Calculated properties

Compound	Space group	Method	Shear elastic modulus [GPa]	Young's modulus [GPa]
Lu$_{2}$Sc$_{2}$C$_{3}$	No. 199	r2SCAN+rVV10	54	138